First-principles data

1. gaseous Fe(C17H29)(C7H19Si2) (C17H29 has SMILES CC(C)(C)c1cc(C(C)(C)C)[c-](C(C)(C)C)c1, C7H19Si2 has SMILES C[Si](C)(C)[CH-][Si](C)(C)C), from the crystal, s.g. P21/c, 4 f.u./primitive cell: r²SCAN on an unrelaxed geometry taken from a crystal energy of the S = 1 state relative to the S = 2 state 92 kJ mol⁻¹, energy of the S = 0 state relative to the S = 2 state 196 kJ mol⁻¹